* Rh3NiGa2 (Cmmm): HSE06 DOS within ~0.2 eV of EF 0.179 states/eV per atom, DOS spin polarization near EF -25.62 %, largest single-site spin moment (m_max) 1.331 μB
* ordered Li0.5Na0.5AgSe (P-3m1): r2SCAN volume 20.5 A^3/atom
* Ag2CdGeSe2S2 (P1): r2SCAN formation energy -0.42 eV per atom
* Sc3NiCu2 (Cmmm), +3% biaxial strain in the (001) plane: PBEsol (remark: without LO-TO splitting) ω_max(Γ) 221 cm⁻¹